First-principles data

DD-PBE0 on HSE06 geometries gives Ga on Si's site next to Se on Si's site in diamond cubic Si (Fd-3m) (charge 0, spin 1/2, about C3v symmetry, nucleus: Si with 4 Si at 2.35 to 2.36 Å, 3.86 Å from the atom with the most spin, mean of 3 alike) (remark: probably depends on the cell's size; the isotropic part lacks core polarization) an isotropic HFCC of ²⁹Si of -9.55 MHz and an anisotropic HF interaction constant b for ²⁹Si (defined by A∥ = a + 2b) of -0.64 MHz.